DFT results

When an interstitial sulfur atom (S<sub>i</sub>) in Cu<sub>7</sub>Ge in Fm-3m is calculated with DFT (r2SCAN), the relaxation volume Ω<sub>rel</sub> of an interstitial sulfur atom is 25.2 Å³ and the S-induced change in net cell magnetic moment (one atom added) is 0.00 μ_B.
When an interstitial sulfur atom (S<sub>i</sub>) in GaCo<sub>4</sub>Fe in C2/m is calculated with DFT (r2SCAN), the relaxation volume Ω<sub>rel</sub> of an interstitial sulfur atom is 18.3 Å³ and the S-induced change in net cell magnetic moment (one atom added) is -2.5 μ_B.
We ran DFT (r2SCAN) on interstitial S in HfMoC2 in R3m (remark: with one C atom pushed out of its site) and found that its relaxation volume Ω<sub>rel</sub> of an interstitial sulfur atom is 17.2 Å³.
We ran DFT (r2SCAN) on interstitial S in Zr2TiC2 in C2/m (remark: with one C atom pushed out of its site) and found that its relaxation volume Ω<sub>rel</sub> of an interstitial sulfur atom is 11.4 Å³.
When interstitial S in zircon-type YAsO4 in I41/amd is calculated with DFT (r2SCAN), the relaxation volume Ω<sub>rel</sub> of an interstitial sulfur atom is 18.3 Å³ and the S-induced change in net cell magnetic moment (one atom added) is 0.00 μ_B.
When interstitial S in Mn3C2 in R-3c is calculated with DFT (r2SCAN), the relaxation volume Ω<sub>rel</sub> of an interstitial sulfur atom is 11.8 Å³ and the S-induced change in net cell magnetic moment (one atom added) is -2.11 μ_B.
We ran r2SCAN+rVV10 on an interstitial sulfur atom (S<sub>i</sub>) in SnY<sub>5</sub>Te<sub>5</sub> in C2/m and found that its relaxation volume Ω<sub>rel</sub> of an interstitial sulfur atom is 25.8 Å³ and its S-induced change in net cell magnetic moment (one atom added) is 0.00 μ_B.
We ran DFT (r2SCAN) on an interstitial sulfur atom (S<sub>i</sub>) in andalusite-type Al<sub>2</sub>GeO<sub>5</sub> and found that its relaxation volume Ω<sub>rel</sub> of an interstitial sulfur atom is 6.9 Å³ and its S-induced change in net cell magnetic moment (one atom added) is 0.00 μ_B.